{"formula": "α-Co", "sg": "P63/mmc", "case": "(10-11) surface plane", "xc": "DFT (r2SCAN)", "WF [eV]": 4.76, "measured": "Co (hcp, P63/mmc): work function = 5 eV"}
{"formula": "TiNiIr2", "sg": "P4/mmm", "case": "(212) surface, no spin", "xc": "DFT (r2SCAN)", "WF [eV]": 4.67}
{"formula": "ScRuP", "sg": "P-62m", "case": "(10-11) surface plane", "xc": "DFT (r2SCAN)", "WF [eV]": 3.21}
{"formula": "Ni8ZnSi2", "sg": "Immm", "case": "(011) surface plane, NM calculation", "xc": "DFT (r2SCAN)", "WF [eV]": 4.52}
{"formula": "Sc5O7", "sg": "C2/m", "case": "(10-1) surface", "xc": "r2SCAN+rVV10", "WF [eV]": 2.30}
{"formula": "Y2Ir3Si5", "sg": "Ibam", "case": "(011) surface plane", "xc": "DFT (LDA)", "WF [eV]": 4.45}
{"formula": "Lu3Pd4", "sg": "R-3", "case": "(11-20) surface plane", "xc": "r2SCAN+rVV10", "WF [eV]": 4.05}
{"formula": "Ho5Tl4", "sg": "P63/mcm", "case": "(11-22) surface plane", "xc": "DFT (r2SCAN)", "WF [eV]": 3.65}
{"formula": "Th5Pb4", "sg": "P63/mcm", "case": "(11-22) surface plane", "xc": "DFT (r2SCAN)", "WF [eV]": 3.58}
{"formula": "HfTi2Ge", "sg": "Cmcm", "case": "(010) surface plane", "xc": "DFT (r2SCAN)", "WF [eV]": 3.05}
{"formula": "Y2In3", "sg": "P4/mbm", "case": "(310) surface plane", "xc": "DFT (r2SCAN)", "WF [eV]": 3.85}
{"formula": "NbW8", "sg": "R-3", "case": "(10-10) surface plane", "xc": "DFT (r2SCAN)", "WF [eV]": 4.76}
{"formula": "SrScPt", "sg": "P4/nmm", "case": "(001) surface plane", "xc": "DFT (r2SCAN)", "WF [eV]": 2.26}
{"formula": "ScMn2B2", "sg": "I4/mmm", "case": "(114) surface plane", "xc": "DFT (r2SCAN)", "WF [eV]": 4.01}
{"formula": "Y2Sc2O", "sg": "P4/mmm", "case": "(111) surface", "xc": "DFT (r2SCAN)", "WF [eV]": 3.60}
{"formula": "Ru3Ge7", "sg": "Im-3m", "case": "(211) surface plane", "xc": "DFT (r2SCAN)", "WF [eV]": 4.57}